First-principles data

When HfCr2N in #71 is calculated with PET-OMat-S (machine-learned potential), the vt (polycrystal) is 2.519 km s⁻¹ and the Debye temperature derived from elastic moduli is 354.7 K.
When K2AgAuSe2 in #12 is calculated with GGA-PBEsol, the vt (polycrystal) is 1.252 km s⁻¹ and the Debye temperature derived from elastic moduli is 135.7 K.
When Ni5PdIn2 in #139 is calculated with r²SCAN, the vt (polycrystal) is 2.704 km s⁻¹ and the Debye temperature derived from elastic moduli is 380.3 K.
We ran r²SCAN on Ba6NiMn in P-31c (remark: not the ground state) and found that its vt (polycrystal) is 1.265 km s⁻¹ and its Debye temperature derived from elastic moduli is 112.7 K.
When TaAu2 in Immm is calculated with HSE, the vt (polycrystal) is 2.006 km s⁻¹ and the Debye temperature derived from elastic moduli is 260.3 K.
We ran r²SCAN on Cu2AlGaSSe3 in #1 and found that its vt (polycrystal) is 2.610 km s⁻¹ and its Debye temperature derived from elastic moduli is 315.6 K.
When MgNi2O3 in #15 is calculated with MACE-MPA-0 (machine-learned potential) (remark: not the ground state), the vt (polycrystal) is 4.238 km s⁻¹ and the Debye temperature derived from elastic moduli is 658.0 K.
We ran GGA-PBEsol on Mn2Co2Pd2GaAl in #115 and found that its vt (polycrystal) is 2.857 km s⁻¹ and its Debye temperature derived from elastic moduli is 407.4 K.